Simulation summary

r2SCAN+rVV10 predicts that AgHfCl₆ (C2/m, monoclinic) has a number of electrons in occupied 4d states per Ag atom of 9.5, a barycentre of the filled part of the Ag 4d band referenced to the valence band edge E_v of -3.32 eV, a number of electrons in occupied 5d states per Hf atom of 2.4, a number of electrons in occupied 3p states per Cl atom of 5.4 and a barycentre of the filled part of the Cl 3p band referenced to the valence band edge E_v of -2.05 eV.